Calculated properties

r2SCAN+rVV10 gives tetragonal Ba3Zr2Te2S5 (I4/mmm, No. 139) a magnetic moment of 0.00 μB/atom.